Simulation summary

Formula, Method, Energy relative to the Ima2 structure [meV/atom]
orthorhombic ZnGeN₂, r²SCAN, -468.5